Simulation summary

Task: estimate the DFT-r2SCAN result for CdBeSe$_{2}$ (space group I$\bar{4}$2d, tetragonal).
Answer: mean LO phonon frequency ω$_{LO}$ 32 meV